Simulation summary

According to HSE06 hybrid DFT, a substitutional Li impurity at the Pd site (LiPd) (10-fold site) in Ca2Pd6Sb (C2/m, monoclinic) (on 1 of 24 sublattice sites) has a DOS within ~0.4 eV of EF of 0.370 states/eV per atom. At the HSEsol level, Ag8In (I4/mmm, tetragonal) shows a calculated E_gap of 0.00 eV. According to DFT (PBEsol), the (10-11) face of Pt4Cu (R-3m, rhombohedral) (d_slab = 4.7 Å) (remark: doubtful: the cells may differ in a second way, such as a distortion that only some of them made, so their differences needn't come from the stated change) has a γ_surf of 2.09 J/m². At the r2SCAN meta-GGA level, YCuSi (Pmmm, orthorhombic) shows a lattice constant a of 3.900 angstrom, a b of 4.062 angstrom and a cell parameter along the c axis of 7.055 angstrom. According to r²SCAN+D3(BJ), a neutral Sc vacancy (site 1 of 3) in Sc5S7 (C2/m) (36-atom cell) has a DOS within ~0.4 eV of EF of 0.018 states/eV per atom. According to DFT-LDA, a neutral Al vacancy (site 1 of 3) in GaAl5Sb6 (R3) (48-atom cell, from the pure elements) (remark: doubtful: it includes the strain energy of another functional's geometry) has a ΔEf of 2.70 eV. At the r2SCAN meta-GGA level, the (010) face of cupric molybdate-III (d_slab = 9.7 Å) (remark: not the ground state) shows a calculated E_gap of 0.54 eV. At the rev-vdW-DF2 level, the (10-10) face of Ca3IrAl3Si2 (P-62m, hexagonal) (d_slab = 11.8 Å) shows a work function of 2.97 eV.